Computed values

SCAN gives rocksalt baria (Fm-3m) a calculated band gap of 2.35 eV. Measurements on BaO (Fm-3m) find a band gap of 3.8 eV.